{"formula": "luzonite-type AlGa₃As₄", "xc": "HSE06@PBE", "calculated energy gap [eV]": 1.5, "experimental value": "Ga0.75Al0.25As (alloy, F-43m): band gap 1.81 eV (film, 300 K, direct, reflectivity)"}
{"formula": "Cs₃KRb₂Cl₃Br₃", "sg": "Cmm2, no. 35", "case": "(010) in-plane biaxial strain of +1.2%", "xc": "PET-OMat-S (machine-learned potential)", "atomic volume [Å³ per atom]": 37}
{"formula": "GaAl₄P₅", "sg": "I-4m2, no. 119", "case": "(001)-plane biaxial strain: +1%, cell clamped out of plane", "xc": "PET-MAD-S 1.6 (machine-learned potential)", "elastic strain energy [meV atom⁻¹]": 2.252, "mean in-plane stress σ_∥ (positive = tensile) [GPa]": 1.729}
{"formula": "Hf4ZrC5", "sg": "R-3m", "xc": "PET-OMAD-S (machine-learned potential)", "incompressibility [GPa]": 224}
{"formula": "NbReSe4", "sg": "P-6m2", "case": "on the lattice of NbReS4", "xc": "rev-vdW-DF2", "density of states within about 0.2 eV of the Fermi energy [states/eV per atom]": 0.676}
{"formula": "anatase titanium dioxide", "case": "(001) in-plane biaxial strain of +1.2%", "xc": "DFT (r2SCAN)", "hole effective mass (harmonic mean over directions) [m0]": 1.450, "experimental value": "unstrained TiO2 (anatase, I41/amd): hole mass 0.8 m_e"}
{"formula": "HfPd₅", "sg": "F-43m, no. 216", "xc": "PET-OMat-S (machine-learned potential)", "softest optical mode frequency at q = 0 (negative if unstable) [cm^-1]": -55.05}
{"formula": "VNbS₄", "case": "2D slab, uniaxial ε = -2% along the shortest lattice translation", "xc": "DFT-PBE", "magnetic moment per atom [μ_B/atom]": 0.3}
{"formula": "PbBi", "sg": "R-3m, no. 166", "xc": "DFT-PBE", "density of states within about 0.2 eV of the Fermi energy [states/eV per atom]": 0.555, "mean Fermi velocity ⟨v_F⟩ [10⁵ m/s]": 11.46}
{"formula": "Zr₂Pd₃AlCl₂", "sg": "I-4m2, no. 119", "case": "under 2 GPa pressure", "xc": "PBE+D3(BJ)", "density of states within about 0.2 eV of the Fermi energy [states/eV per atom]": 0.535}
{"formula": "Mn5S4Se", "sg": "R3m", "xc": "DFT-PBE", "magnetic moment per atom [μ_B/atom]": 2.5}
{"formula": "calcium metavanadate (CaV₂O₆)", "sg": "C2/m, no. 12", "case": "under 6 GPa pressure", "xc": "DFT (r2SCAN)", "hole effective mass (harmonic mean over directions) [m0]": 2.034}
{"formula": "PdPt₃Te₄", "sg": "Cm, no. 8", "case": "(010) in-plane biaxial strain of +2%", "xc": "DFT (r2SCAN)", "density of states within about 0.2 eV of the Fermi energy [states/eV per atom]": 0.493}
{"formula": "ZnSnH₆", "sg": "R-3m, no. 166", "case": "under 20 GPa pressure", "xc": "DFT-PBEsol", "unit-cell edge length a [Å]": 3.261, "unit-cell edge length c [Å]": 17.33, "ρ [g/cc]": 5.936, "mean nearest-neighbour (NN) spacing [Å]": 1.802, "avg. NN distance at the Sn site (14 neighbors) [Å]": 2.265}
{"formula": "Ti₂MnPd₂₀C₆", "sg": "Fm-3m, no. 225", "xc": "DFT-PBE", "magnetic moment per atom [μ_B/atom]": 0.1}
{"formula": "YAsTeSe", "sg": "R3m, no. 160", "xc": "DFT-PBEsol", "calculated energy gap [eV]": 0.0}